Gd4BiSbN4 (P4/mmm); r²SCAN; density of states within about 0.2 eV of the Fermi energy: 0.435 states/eV per atom; spin polarization near E_F: 55.46 %; arithmetic mean of the Voigt and Reuss shear moduli: 18.76 GPa; aggregate Young's modulus Y (VRH): 49.30 GPa; single-crystal elastic constant C11: 84.80 GPa; single-crystal elastic constant C12: 43.76 GPa
HfMoPtS6 (P3m1); HSE06+D3(BJ); theoretical band gap E_g: 0.00 eV
Pb2BiTaO6 (C2/m); GGA-PBEsol; theoretical band gap E_g: 1.62 eV
BaCuNiF6 (C2); GGA-PBEsol; ΔE_f: -2.30 eV atom⁻¹
SrSbAsO6 (P-31c); HSEsol (remark: doubtful: it includes the strain energy of another functional's geometry); energy difference ΔE with respect to the P312 ordered configuration: -1.619 meV atom⁻¹
Hf6CuTeSe (P-6); LDA; density of states within about 0.2 eV of the Fermi energy: 0.503 states/eV per atom
Na3VTe4 (R3m); MACE-MPA-0+D3(BJ) (machine-learned potential); average volume per atom: 28.8 Å3/atom
MgHfTiAg (P4mm); HSE; theoretical band gap E_g: 0.00 eV
Ir2Co3PtAl2 (Pmmm), under biaxial strain of -1% in the (001) plane; HSE; theoretical band gap E_g: 0.00 eV
AlPTe2Se2 (P1); HSE; mass density: 4.226 g/cm3; mean distance to the closest neighbouring atom: 2.335 Å; lattice constant a: 6.168 Å; unit cell dimension b: 6.204 Å; c lattice constant: 6.334 Å; ⟨d_NN⟩ (Te site, 2-fold coordination): 2.550 Å
Sr3Bi2 (R-3c); HSE (remark: doubtful: it includes the strain energy of another functional's geometry); ΔE_f: -0.97 eV atom⁻¹
Sn2HfO4 (P42/mbc); GGA-PBEsol; ΔE_f: -2.22 eV atom⁻¹